Computed values

Task: estimate the rev-vdW-DF2 result for Hf(OtBu)4 adsorbed on bare Cu(111) (intact molecule, surface coverage 0.67 nm^-2).
Answer: min. d(Hf–Cu), adsorbate Hf to surface Cu 2.98 angstrom